Simulation summary

[PBEsol] Ti₂MoNi (Fm3̄m): E_f = -0.30 eV per atom
[HSE06] HfTaV₂C₄ (Cmmm): E_f = -0.60 eV per atom
[PBEsol] PdAuSn (F4̄3m): E_f = -0.13 eV per atom
[BEEF-vdW] Ag₂ZnSiSSe₃ (Cm): E_f = -0.39 eV per atom
[PET-OMat-S (machine-learned potential)] Rb₂MnI₅Br (I4mm): E_f = -1.03 eV per atom
[HSE06] InPO₄ (I4₁/amd): E_f = -2.13 eV per atom
[mBEEF] KMgSb (P4/nmm): E_f = -0.67 eV per atom
[HSE06] RbLiTeBr6 (P312): E_f = -1.07 eV per atom
[PBEsol] Na₂TiSe₃ (Imm2): E_f = -0.99 eV per atom
[PBEsol] ordered Ga₀.₅Al₀.₅As (Pmm2): E_f = -0.37 eV per atom
[rVV10] Zr₂TiSe₄Te₂ (C2/m): E_f = -1.06 eV per atom
[PET-OMAD-S (machine-learned potential)] Mg₂AuAg (P4/mmm): E_f = -0.43 eV per atom